* monolayer boron phosphide on a polar monolayer of α-In2Se3-type Ga2Se3, 2×2 on √3×√3 cells, rotated by 30°, the polar layer strained to fit, the polar layer's dipole away from boron phosphide, which lies on its sixfold side: r2SCAN+rVV10 (remark: not checked against measurements) E_VBM referred to the vacuum level above, at K after zone folding into the supercell BZ -5.347 eV, layer 1 character of the valence-band maximum (bottom layer = 1) 5 %, layer 2 character of the valence-band maximum (bottom layer = 1) 95 %, CBM energy w.r.t. the top-side vacuum level, at M of the supercell BZ -4.617 eV, layer-projected weight of the conduction band minimum (CBM) on layer 1 from the bottom 98 %, layer-projected weight of the conduction band minimum (CBM) on layer 2 from the bottom 2 %